Simulation summary

According to LDA, InNa3O2 [Pmmm] has an average volume per atom of 16.1 Å^3/atom.